DFT results

r2SCAN predicts that the (210) Fr₂NaBiBr₆ surface [No. 225] has a γ_surf of 0.19 J m-2.
r2SCAN gives the (110) surface of SrCeEuYBi2Au2O12 [P1] a γ_surf of 0.62 J m-2.
r²SCAN+rVV10 gives the (210) pyrite-type cobalt ditelluride surface a γ_surf of 0.75 J m-2.
r2SCAN predicts that the (221) Fe₇Si surface [No. 200] has a γ_surf of 2.17 J m-2.
r2SCAN predicts that the (001) Sr₂CaY₂Fe₂Nb₂As₂N₆S surface [No. 139] has a γ_surf of 0.51 J m-2.
r²SCAN+D4 gives the (100) Li₂AgBi surface [No. 62] a γ_surf of 0.56 J m-2.
r2SCAN gives a (100)-oriented surface of AgGaS₂ (AGS) [No. 140] a γ_surf of 0.15 J m-2.
r2SCAN predicts that the (310) surface of TcMn2Os [P4/mmm] has a γ_surf of 2.84 J m-2.